Formula & Functional & Remark & Result \\
\hline
P4/mmm NbIr(110) on Pa-3 PtP2(100) & r2SCAN+rVV10 & - & minimum distance across the interface d$_{min}$ 2.27 Å; dipole-induced potential shift at the interface -0.69 eV \\
Hf(0001) on Ti2N(111) (anti-rutile structure) & r2SCAN+rVV10 & - & work of separation 3.55 J m-2; interfacial work of adhesion (bounded above by 2γ of the metal) 3.55 J m-2; angle of contact 50 degrees; interlayer distance at the interface 2.28 Å \\
FeAl$_{6}$ (001) on InGaN$_{2}$ (010) [wurtzite (10-10)] & r2SCAN+rVV10 with HSE06 band edges & this method failed a lab check: a barrier's change between two metals on one substrate & Schottky barrier Φ$_{n}$ 0.15 eV; Schottky barrier Φ$_{p}$ 1.45 eV \\
P-3m1 CaCd2P2(0001) on Pmn21 Cu2ZnSiS4(010) & r2SCAN+rVV10 with HSE06 band edges & - & valence band step from Cu$_{2}$ZnSiS$_{4}$ to CaCd$_{2}$P$_{2}$ 1.20 eV; conduction band step from Cu$_{2}$ZnSiS$_{4}$ to CaCd$_{2}$P$_{2}$ 0.12 eV \\
YGe (010) deposited on AlGaAs$_{2}$ (100) [zincblende (110)] & r2SCAN+rVV10 & this method failed a lab check: work of separation & work of separation 1.36 J m-2 \\
film of V$_{2}$Ga$_{5}$ on AlN (000-1) & r2SCAN with HSE06 band edges & this method failed its lab check & Schottky barrier Φ$_{n}$ 2.27 eV; Schottky barrier Φ$_{p}$ 3.33 eV \\
Cr (110) bonded to Pb-terminated PbTiO$_{3}$ (100) & r2SCAN+rVV10 with HSE06 band edges & the interface didn't stay intact & Schottky barrier Φ$_{n}$ 0.49 eV \\
cubic CuI (110) deposited on Ar (110) & r2SCAN+rVV10 & - & work of separation 0.09 J m-2; minimum distance across the interface d$_{min}$ 3.86 Å; dipole-induced potential shift at the interface 0.05 eV \\